{"compound": "freestanding (101)-oriented HfO₂ thin film 8 cation layers thick, cut from the ferroelectric orthorhombic Pca2_1 phase", "system": "polarization along c, 1 OH⁻ adsorbed on the positive surface and 1 H⁺ on the negative surface per 36 Å² cell", "method": "LDA on r2SCAN+rVV10 geometries", "remark": "not checked against measurements", "surface energy γ (mean of both faces, relative to the crystal and free H2O at 0 K) [J/m2]": 1.4, "E − E_ref (ref.: bulk monoclinic P21/c with isolated H₂O at 0 K) [meV per cation]": 449.2, "parent-crystal ΔE vs. bulk monoclinic (P21/c) [meV per cation]": 48.6, "E(products) − E(reactants) per pair of charges put on the faces when the bare slab takes up H₂O [eV]": -3.613}
{"compound": "free-standing ZrO₂ slab (parent phase: monoclinic P21/c, orientation: (100), cation layers: 6)", "system": "2 Cl in place of one O, substitution density 1 per 28 Å² on each surface", "method": "PBEsol on r2SCAN+rVV10 geometries", "remark": "not checked against measurements", "surface energy γ (mean of both faces, relative to the crystal and free HCl and H2O at 0 K) [J/m2]": 0.8, "energy with respect to the bulk monoclinic (P21/c) phase and isolated HCl and H₂O molecules at 0 K [meV per cation]": 243.2, "energy of the exchange reaction between the bare film and HCl, evolving H₂O, per O replaced by 2 Cl (negative if exothermic) [eV]": -1.301, "absolute vacuum-level difference between the two surfaces [eV]": 0.00}
{"compound": "a free-standing (-201) film of 6 cation layers cut from β (C2/m) Ga2O3", "system": "indexed on a 12.2 × 3.0 × 5.8 Å cell, 2×1 cell, with 2 HF taken up on each face per 45 Å² cell", "method": "LDA on r2SCAN+rVV10 geometries", "remark": "not checked against measurements", "surface energy γ (mean of both faces, relative to the crystal and free HF at 0 K) [J/m2]": -0.2, "energy relative to the bulk β (C2/m) phase and free HF at 0 K [meV per cation]": -44.8, "E_ads per HF on the clean slab (negative if exothermic) [eV]": -1.773}
{"compound": "freestanding (110)-oriented Hf₀.₅Zr₀.₅O₂ thin film 8 cation layers thick, cut from the ferroelectric orthorhombic Pca2_1 phase", "system": "c as the polar axis, Hf layers alternating with Zr layers, each surface carrying 2 adsorbed H₂O per 37 Å²", "method": "r2SCAN+rVV10", "remark": "this method missed its lab check", "surface energy γ (mean of both faces, relative to the crystal and free H2O at 0 K) [J/m2]": 0.2, "E_ads per H₂O on the clean slab (negative if exothermic) [eV]": -2.013}
{"compound": "TiSi", "space_group": "Pnma", "system": "(210) surface, outer planes as cut: Ti2/Si2/Si2/Ti2 at depths of 0.0/0.1/1.8/1.9 Å, axes: 6.5 × 3.6 × 5.0 Å", "method": "r2SCAN+rVV10//rev-vdW-DF2", "remark": "not checked against measurements", "surface energy γ [J/m2]": 2.8}
{"compound": "free-standing rock-salt (Fm-3m) AlN(110) slab with 6 cation layers", "system": "nothing adsorbed on either face", "method": "r2SCAN+rVV10", "remark": "not checked against measurements", "surface energy γ (mean of both faces) [J/m2]": 3.8, "total energy with respect to the bulk wurtzite structure (space group P63mc) [meV per cation]": 1193.5, "energy of the crystal that it was cut from relative to the bulk wurtzite (P63mc) phase [meV per cation]": 289.1, "absolute vacuum-level difference between the two surfaces [eV]": 0.01}
{"compound": "I41/amd TiO₂ (anatase) as a freestanding (110) slab 4 cation layers thick", "system": "nothing adsorbed on either face", "method": "LDA on r2SCAN+rVV10 geometries", "remark": "not checked against measurements", "surface energy γ (mean of both faces) [J/m2]": 1.3, "absolute vacuum-level difference between the two surfaces [eV]": 0.00}
{"compound": "hexagonal Al₅W(10-11) slab", "space_group": "P6₃22", "system": "outer planes as cut: Al/Al/Al/Al at depths of 0.0/0.3/0.6/0.9 Å, number 2 by rising energy of 2 such terminations, which differ deeper down", "method": "RPBE//rev-vdW-DF2", "remark": "not checked against measurements", "surface energy γ (at mid-range chemical potentials) [J/m2]": 1.4}